| compound | symmetry | method | calculated band gap E<sub>g</sub> [eV] |
|---|---|---|---|
| Ba2ZrTiN4 | P4mm | hybrid DFT (HSE06) | 1.92 |